{"compound": "CoSi2", "space_group": "Fm-3m", "system": "rhodium atoms randomly occupying cobalt lattice sites, 2.9 per 100 lattice sites, or 9% of the Co sites", "method": "PBEsol", "root-mean-square displacement of atoms from their ideal lattice positions [Å]": 0.06, "ε_max, largest principal strain against the volume-matched perfect crystal, in any cell, ±2 pp [%]": 0.4}
{"compound": "GaAl3P4", "space_group": "P-43m", "system": "interstitial Cr, an ordered alloy", "method": "HSE06", "remark": "a lower state may be missing; this method missed its lab check", "lower limit of the stable charge states [e]": 0.00}
{"compound": "In-Ga-Zn oxide (amorphous, 2:1:3 metal atomic ratio)", "system": "O atom (bonded to 1 In and 2 Ga; to 2 In and 2 Ga without the defect; 3.69 Å from the defect) at an O vacancy with one H 3.7 Å away (charge +1; as H on metal; the missing O was bonded to 3 In and 2 Zn; the metals nearest to the vacant site are Zn at 2.2 Å, In at 2.2 Å, In at 2.3 Å, In at 2.5 Å and Zn at 2.5 Å)", "method": "HSE06 on r2SCAN geometries", "remark": "such values missed their lab check; a learned potential made the glass; the sign means little, as η is near 1", "nuclear quadrupole coupling constant C_Q of ¹⁷O [MHz]": -3.95}
{"compound": "InGaZnO4", "space_group": "P2/m", "system": "Hf on In's site next to Zn on Ga's site, Ga and Zn ordered in rows, charge +1, spin 1/2, on the In site with 6 O at a mean 2.19 Å, about Cs symmetry, nucleus: O with 3 Zn at 1.97 to 1.98 Å and 1 Ga at 1.99 Å, 2.65 Å from the atom with the most spin", "method": "HSE06", "PAW-sphere p spin population of the atom [electrons]": 0.054}